compound  symmetry  functional  remark  alloy formation enthalpy from the Pmm2 parent compounds SnGe2C and SnGe2Si [meV/atom]
Sn2Ge4SiC  Fmm2  SevenNet-l3i5 (machine-learned potential)  doubtful: the cell and its end members may not have kept one structure  62.63